At the r²SCAN on HSE06 geometries level, the Na_Sr-Na_Sr complex in tetragonal SrTiO₃ (charge -1, spin 1/2, about C1 symmetry, nucleus: Sr with 12 O at 2.59 to 2.93 Å, 2.79 Å from the atom with the most spin) (remark: this charge is never the stable one; some of the distortion may be the host's own) shows a nuclear quadrupole coupling constant of ⁸⁷Sr of -6.22 MHz and a Voronoi atomic spin population ρ of -0.003 electrons. At the DD-PBE0 on HSE06 geometries level, the Sr_Hf-Sr_Hf complex in HfO₂ (space group #29) (charge 0, spin 1, about C1 symmetry, nucleus: Sr with 8 O at 2.31 to 3.09 Å, part of the defect, 3.35 Å from the atom with the most spin) (remark: the electron may be partly the host's own) shows a nuclear quadrupole coupling constant of ⁸⁷Sr of -56.8 MHz and a Voronoi atomic spin population ρ of 0.000 electrons.